Simulation summary

formula, space group, case, theory, calculated bandgap energy [eV]
tetragonal NiSrGeN, P4/nmm, -, HSEsol+SOC, 0.00
orthorhombic CuIr2Y2, Immm, -1.5% [010] uniaxial strain, HSE06 hybrid DFT, 0.00